Computed values

With HISS, we obtain for a vacant O site near the interface of SiO2 on both polar faces of Al0.25Ga0.75N (3.6 Å into the amorphous SiO2 from interface 1, the metal face, (0001), of Al0.25Ga0.75N against SiO2, at a site bonded to 2 Si) (remark: one site in one model; shallow levels aren't counted) a stable charge state q at E_F = E_V (Al0.25Ga0.75N) of 2 e and a q(E_F = E_CBM), Al0.25Ga0.75N of 0.00 e.